amorphous Al2O3 with 7.2 F per nm², surface Al atom (bonded to F and 3 O; 1.5 Å below the adsorbate-free surface's top heavy atom) beside reacted SiHCl3 (split into Cl2HSi (on O) and Cl (on Al)), coverage 0.90 per nm²
functional: r2SCAN ΔSCF on r2SCAN+rVV10 geometries
remark: its lab check passed, but had no case like this; one small patch, and a learned potential made the glass; the surface is metastable, as it has a lower form; other products may be lower
Al 2p3/2 chemical shift referenced to the substrate's own Al 2p3/2 line: -0.17 eV
initial-state Al 2p3/2 chemical shift referenced to the substrate signal: -0.56 eV
core-hole screening contribution to the Al 2p3/2 BE shift relative to the substrate signal: 0.39 eV